Within HSE06 hybrid DFT, the tellurium–vacancy pair in elemental silicon (Si) (total magnetization (μB): 1 for q = +1, 2 for q = 0) (remark: the spin is unsure; such values missed their lab check) is found to have a luminescence band width at 0 K for capture of an electron by the defect with charge +1 of 0.13 eV.
Vanadium in an interstitial position in zinc-blende SiGe (ordered alloy, total magnetic moment 3 μB for q = +2 and 4 μB for q = +1) was studied in r2SCAN meta-GGA (remark: such values missed their lab check), where its luminescence band width at 0 K for capture of an electron by the defect with charge +2 equals 0.04 eV and its free-to-bound emission linewidth at 0 K (hole capture in charge state +1) equals 0.04 eV.
Within DD-r2SCAN, the nitrogen self-interstitial in beta-trisilicon tetranitride (M_tot = 1 μ_B at q = -2, M_tot = 0 μ_B at q = -3, metastable state at q = -3) (remark: one charge is never the lowest (negative U); such values missed their lab check) is found to have a free-to-bound emission linewidth at 0 K (hole capture in charge state -3) of 0.72 eV.
Within HSE06 hybrid DFT, carbon in an interstitial position in aluminium nitride (AlN) (total magnetization (μB): 1 for q = +1, 2 for q = 0) (remark: the spin is unsure; such values missed their lab check) is found to have a luminescence band width at 0 K for capture of an electron by the defect with charge +1 of 0.56 eV and a free-to-bound emission linewidth at 0 K (hole capture in charge state 0) of 0.65 eV.
Ni on Ga's site in wurtzite GaN (space group P63mc) (net spin 3 μB at charge 0 and 2 μB at charge -1) was studied in HISS (remark: such values missed their lab check), where its luminescence band width at 0 K for capture of an electron by the defect with charge 0 equals 0.49 eV and its free-to-bound emission linewidth at 0 K (hole capture in charge state -1) equals 0.46 eV.
Within DD-r2SCAN, substitutional tin on the hafnium site neighboring an oxygen vacancy in m-hafnium(IV) oxide (O site with Hf coordination number 3 and average bond distance 2.08 Å, supercell moment 1 μB for charge +1, 0 μB for charge 0) (remark: one charge is never the lowest (negative U); such values missed their lab check) is found to have a luminescence band width at 0 K for capture of an electron by the defect with charge +1 of 0.49 eV.
Substitutional palladium on the silicon site in 4H-carborundum (space group P6_3mc) (hexagonal Si site, spin moment 0 μB in charge state +2 and 1 μB in charge state +1) was studied in r2SCAN meta-GGA (remark: such values missed their lab check), where its luminescence band width at 0 K for capture of an electron by the defect with charge +2 equals 0.33 eV.
Within DD-r2SCAN, W on Zr's site in monoclinic ZrO2 (space group P21/c) (net spin 0 μB at charge +2 and 1 μB at charge +1) (remark: such values missed their lab check) is found to have a luminescence band width at 0 K for capture of an electron by the defect with charge +2 of 0.58 eV.